Simulation summary

Within HSE06+SOC, a GaAsSb (Sb fraction 0.4375)/In₀.₂₅Ga₀.₇₅As₀.₄₃₇₅Sb₀.₅₆₂₅ heterostructure, coherently strained to (001)-oriented InP is found to have an E_c(second layer) - E_c(first layer) of -0.044 eV, an E_v(first layer) - E_v(second layer) of -0.200 eV, a theoretical E_g(first layer) of 0.690 eV and a theoretical E_g(second layer) of 0.447 eV.

Tc3Cu on amorphous HfO2 was studied in r2SCAN (remark: a learned potential made the glass; this method failed a lab check: effective work function on HfO₂), where its effective workfunction Φ_eff equals 4.073 eV.

Within dielectric-dependent PBE0, the Si–amorphous ZrO₁.₇₁N₀.₁₉ interface (remark: a learned potential made the glass; this method failed its lab check) is found to have a theoretical forbidden gap width of the dielectric of 4.737 eV.

Within r²SCAN with hybrid band edges, the 4H-SiC–amorphous Y₀.₉B₀.₁O₁.₂₉N₀.₁₄ interface (remark: a learned potential made the glass; this method failed a lab check: barrier for electrons) is found to have a CBO (insulator minus the semiconductor) of 0.101 eV.

Within r²SCAN+rVV10, Ag(001)/C(001) (diamond structure) is found to have an interlayer distance at the interface of 2.03 Å.

Within HSE06, a film of AlInP₂(100) [P-4m2] [zincblende (110)] on AlGaAs₂(112) [P-4m2] [zincblende (110)], coincidence cell 4 (remark: not checked against measurements) is found to have an E_v(film) - E_v(substrate) of -0.38 eV and an E_c(film) - E_c(substrate) of 0.04 eV.

Within r²SCAN+rVV10 with HSE06 band edges, BaTiO₃(11-20) [R3m] with a Hf(10-11) [P6₃/mmc] overlayer (remark: this method failed a lab check: a barrier's change between two metals on one substrate) is found to have a Schottky barrier to the conduction band of 0.19 eV and a Schottky barrier to the valence band of 3.48 eV.

Within r²SCAN+rVV10, SrGa₄(101) [I4/mmm] on a MoS₂(0001) [R3m] substrate is found to have a closest atomic contact across the interface of 2.97 Å and an interfacial dipole of -2.27 eV.